DFT results

When the 8-cation-layer α-Al$_{2}$O$_{3}$(10$\bar{1}$0) slab (corundum, R$\bar{3}$c) in vacuum (indexed on a 4.8 × 4.8 × 13.0 Å cell, 2×1 cell, bare, doped with 1 Y for Al per 123 Å² cell, dopants in the outermost cation layer) is calculated with LDA on r2SCAN+rVV10 geometries (remark: not checked against measurements), the solution energy (taking up bixbyite Y2O3 and giving off corundum) is -0.481 eV per Y and the doping-induced change in the vacuum level difference (dopant-side surface minus opposite surface) is -0.44 eV.
When an m-Hf$_{0.5}$Zr$_{0.5}$O$_{2}$ ($\bar{1}$11) slab in vacuum (P21/c, 6 cation layers) (Hf and Zr in alternate planes, bare, doped with 2 Y for Hf and 1 O vacancy per 44 Å² cell, dopants in the second cation layer) is calculated with r2SCAN+rVV10 (remark: not checked against measurements; includes a move of the O vacancy to the surface), the dopant formation energy with bixbyite Y$_{2}$O$_{3}$ as source and monoclinic HfO$_{2}$ as sink is 0.216 eV per Y and the doping-induced change in the vacuum level difference (dopant-side surface minus opposite surface) is -0.77 eV.
We ran r2SCAN+rVV10 on a free-standing (-111) film of 6 cation layers cut from monoclinic (P21/c) HfO2 (bare, doped with 1 Y for Hf and 1 interstitial H per 44 Å² cell, dopants in the outermost cation layer) (remark: not checked against measurements) and found that its solution energy (taking up bixbyite Y2O3 and H2O and giving off monoclinic HfO2) is -1.846 eV per Y and its doping-induced change in the vacuum level difference (dopant-side surface minus opposite surface) is -0.99 eV.
We ran LDA on r2SCAN+rVV10 geometries on a substrate-free ZrO$_{2}$ film with a thickness of 6 cation layers, cut parallel to the (100) plane of the polar Pca21 crystal (polar axis c, 1×2 cell, bare, doped with 2 Y for Zr and 1 O vacancy per 51 Å² cell, dopants in the middle layers) (remark: not checked against measurements; the doped film is only metastable) and found that its dopant formation energy with bixbyite Y$_{2}$O$_{3}$ as source and monoclinic ZrO$_{2}$ as sink is 0.467 eV per Y and its magnitude of the dopant-induced change in the vacuum potential step across the slab is 0.30 eV.